First-principles data

* CuVMo3S8 (#62): r2SCAN, on the structure from r2SCAN electronic permittivity in r2SCAN 13.05